formula  symmetry  method  phonon energy at which the cumulative ionic screening reaches 90% of its total [meV]
K2Al2As2O7  P-3m1  r²SCAN+rVV10  106